Within r²SCAN, Sr2Pd4In3Ge (P-4m2) is found to have a permittivity at 633 nm (ε1) of -13 and a permittivity at 633 nm (ε2) of 9.1.
tetragonal CrTiN (P4/nmm) was studied in r²SCAN, where its permittivity at 633 nm (ε1) equals 9.9 and its permittivity at 633 nm (ε2) equals 22.
rhombohedral Co2ZnC (R-3m) was studied in r²SCAN, where its permittivity at 633 nm (ε1) equals 6.5 and its permittivity at 633 nm (ε2) equals 15.
Within r²SCAN, tetragonal Mn3Co4As (I4/mmm) is found to have a permittivity at 633 nm (ε1) of 16 and a permittivity at 633 nm (ε2) of 12.
YNi2GaSi (P4/nmm) was studied in r²SCAN, where its permittivity at 633 nm (ε1) equals -4.0 and its permittivity at 633 nm (ε2) equals 14.
monoclinic RhPt3Sn4 (P2/m) was studied in r²SCAN, where its permittivity at 633 nm (ε1) equals -7.2 and its permittivity at 633 nm (ε2) equals 9.8.
tetragonal Pd5InAl4 (P4/mmm) was studied in r²SCAN, where its permittivity at 633 nm (ε1) equals -5.4 and its permittivity at 633 nm (ε2) equals 2.2.
Within r2SCAN+rVV10, tetragonal La2ZnSnBi3 (P-4m2) is found to have a permittivity at 633 nm (ε1) of 7.9 and a permittivity at 633 nm (ε2) of 13.